At the r2SCAN+rVV10 level, the reaction aniline → NHPh* + H* (by N-H scission) on bare NiSi(010), in the setting Pnma, whose b is the shortest axis (1.13 nm² cell) (remark: the slab has a lower form) shows a Bader atomic charge of the Ni atom taking part in the reaction, at the transition state of -0.39 e, a Bader atomic charge of the N atom taking part in the reaction, at the transition state of -1.17 e and a Bader atomic charge of the H atom taking part in the reaction, at the transition state of 0.02 e.
At the r2SCAN+rVV10 level, the etch step *AlCl2 + *Cl → AlCl3(g) (the Al is an adatom, and takes Cl from the terrace) on NiAl(110) surface carrying 4.3 Cl atoms per nm² on its terrace (0.92 nm² slab cell) shows a q_TS(Ni) of the reacting atom (Bader) of -1.83 e, a q_TS(Al) of the reacting atom (Bader) of 2.13 e and a q_TS(Cl) of the reacting atom (Bader) of -0.81 e.